At the r2SCAN+rVV10 level, La5KTe8 [I-4, no. 82] shows a theoretical direct gap Eg^dir of 1.51 eV and a theoretical Eg (with SOC) of 1.26 eV.
At the r2SCAN+rVV10 level, C5H9N3S [P-1, no. 2] shows an average net Bader charge per C atom of 0.29 e, an average net Bader charge per H atom of 0.19 e, an average net Bader charge per N atom of -1.00 e and an average net Bader charge per S atom of -0.15 e.